Simulation summary

r2SCAN predicts that Al1 Li5 Mg2 P4 (I-42m) has an optical dielectric constant calculated with r2SCAN of 6.35.